compound & system & theory & remark & mean bond length of Ti [Å] & shortest bond of Ti [Å] & effective coordination number of Ti & largest displacement of Ti from its ideal site [Å] & mean bond length of Sc [Å] & shortest bond of Sc [Å] \\
\hline
anatase TiO2 with 1 Sc for Ti and 1 Cl for O in 16 formula units & lowest arrangement found, stress-free, space group Pm & r2SCAN+rVV10 & not checked against measurements & 1.944 & 1.799 & 5.7 & 0.23 & 2.069 & 2.002 \\